DFT results

optB88-vdW//rev-vdW-DF2 predicts that the reaction SiCl3CH3* → SiCl2CH3* + Cl* on Ni/Si-terminated NiSi(111) (remark: the same calculation in rev-vdW-DF2 missed its lab check) has a barrier height from the adsorbed reactant to the transition state of 0.64 eV and a transition-state level on the energy profile, with the gas-phase reactant as zero of 0.08 eV.
RPBE//rev-vdW-DF2 predicts that *CHCHCHC(CH)CHC → *CCHCHC(CH)CHC + *H over Ru(0001) has a barrier height from the adsorbed reactant to the transition state of 0.25 eV.
optB88-vdW//rev-vdW-DF2 gives the reaction Al(N(CH3)2)(MeCp)* → Al(MeCp)* + N(CH3)2* on Al/Sc-terminated Al3Sc(111) (remark: the same calculation in rev-vdW-DF2 missed its lab check) a barrier height from the adsorbed reactant to the transition state of 0.71 eV.
RPBE//rev-vdW-DF2 predicts that the decomposition of surface-bound NH3 to surface-bound NH2 and H on Mo(110) with 1.7 coadsorbed C6H6 per nm² (slab area 1.75 × 10⁻¹⁴ cm² per cell) has a barrier height from the adsorbed reactant to the transition state of 0.63 eV and a reverse activation barrier from the separately adsorbed products of 1.41 eV.